DFT results

Calculations on Cd–Se bond oxidation in Cd(OH)(H2O)2-SeH (CdSe cluster model) by aqueous Br2 (3 additional explicit water molecules, 1 M etchant, stepwise oxidation) with PBE0-D3(BJ)/SMD//B3LYP-D4 (remark: this method missed its lab check; rough, as its top isn't a saddle; the metal has fewer neighbors than in many solids, so may react far more easily than its film; the metal may hold too few waters; ωB97M-V's barriers on metals are below measured ones) yield a ΔG‡ at 25 °C (maximum rise in G from the reactants or any prior minimum) of 14.0 kJ mol⁻¹ and a base-10 logarithm of the per-bond Eyring rate in s⁻¹ at 25 °C and an etchant concentration of 1 mol L⁻¹ of 10.3. Calculations on B trapped at a vacancy of C in ZrC in Fm-3m (B next to 6 Zr) with DFT-r2SCAN yield a net Bader charge of boron of -1.70 e and a B Bader volume of 15.2 Å³. Calculations on an In atom (with a share of the trapped electrons; neighbours O at 2.12, 2.19, 2.23 and 2.45 Å; nearest metal In at 2.75 Å; 2.91 Å from the defect) at interstitial H (charge -1; as a hydroxyl; nearest metals Ga at 2.5 Å, In at 2.7 Å, Ga at 2.9 Å, In at 2.9 Å and Ga at 3.1 Å) in amorphous In-Ga-Zn oxide (In:Ga:Zn = 2:3:1) with DFT-r2SCAN (remark: such values missed their lab check, which had only other elements; a learned potential made the glass; metals trap two of the electrons, and in HSE06 such forms are almost never as stable as charge +1) yield an indium-115 quadrupolar coupling C_Q of -392 MHz and an EFG tensor asymmetry of 0.45. Calculations on the band of the O-H stretch of weakly hydrogen-bonded OH bonded to Si (the higher in wavenumber of 2 such; one mode per cell) at the reacting site after the step O-SiMe3* + ZnEt2 → O-ZnEt* + SiMe3Et (earlier: SiMe3(NMe2) binds at O-H and loses NMe2 as HNMe2) on α-cristobalite SiO2(101) slab bearing 4.9 single silanols (≡Si-OH) per square nanometer of surface (cell area 1.6 nm²) with rev-vdW-DF2 (remark: the product may have lower forms) yield a mean internuclear distance r of the bonds taking part in the stretch of 0.974 Å.